* NiPd$_{2}$Au [R$\bar{3}$m]: r²SCAN magnetic moment 0.38 μB/atom
* Fr2KGdAt6 [Fm-3m]: r²SCAN+rVV10 magnetic moment 0.70 μB/atom
* Eu2O2(CO3) [Cmcm]: r²SCAN magnetic moment 1.50 μB/atom
* ZnFeVO$_{4}$ [C2/m]: r²SCAN+U magnetic moment 0.43 μB/atom
* CeCuSbH [P3m1]: r²SCAN magnetic moment 0.00 μB/atom
* Ti$_{8}$MnGe$_{2}$ [Immm]: r²SCAN magnetic moment 0.00 μB/atom
* Na3Pb2NpSe6 [C2/m]: r²SCAN+rVV10 magnetic moment 0.20 μB/atom
* MnPuO$_{4}$ [Cmmm]: r²SCAN+U magnetic moment 1.17 μB/atom